{"compound": "trigonal RbHgGaF6", "space_group": "P312, no. 149", "system": "neutral fluorine-site vacancy, 27-atom cell", "method": "r²SCAN", "maximum host-atom displacement [Å]": 1.055}
{"compound": "rhombohedral Ba6AgN", "space_group": "R-3, no. 148", "system": "neutral boron interstitial defect, 32-atom cell", "method": "PBEsol", "maximum host-atom displacement [Å]": 1.207}
{"compound": "tetragonal SrMnP", "space_group": "P4/nmm, no. 129", "system": "neutral oxygen interstitial defect, 24-atom cell", "method": "PBEsol", "maximum host-atom displacement [Å]": 0.229}
{"compound": "rhombohedral TaMoS4", "space_group": "R3m, no. 160", "system": "neutral hydrogen interstitial defect, 24-atom cell", "method": "r²SCAN+D3(BJ)", "maximum host-atom displacement [Å]": 0.042}
{"compound": "tetragonal BaSn2Ge2", "space_group": "I4/mmm, no. 139", "system": "neutral carbon interstitial defect, 25-atom cell", "method": "r²SCAN", "maximum host-atom displacement [Å]": 0.434}
{"compound": "rhombohedral Sr2Ca2Zn3", "space_group": "R-3m, no. 166", "system": "neutral native calcium interstitial, 28-atom cell", "method": "r²SCAN", "maximum host-atom displacement [Å]": 0.254}
{"compound": "orthorhombic Ba4Au3Al", "space_group": "Pmm2, no. 25", "system": "neutral oxygen interstitial defect, 32-atom cell", "method": "r²SCAN", "maximum host-atom displacement [Å]": 0.178}
{"compound": "FrHO", "space_group": "Cmc21", "system": "neutral O interstitial, 36-atom cell", "method": "PBEsol", "maximum host-atom displacement [Å]": 0.448}